Simulation summary

With DFT-r2SCAN, we obtain for a (001) slab of orthorhombic thulium cobalt germanide (TmCoGe₂) (Cmcm, No. 63) (non-spin-polarized) an E_surf of 1.2 J m⁻².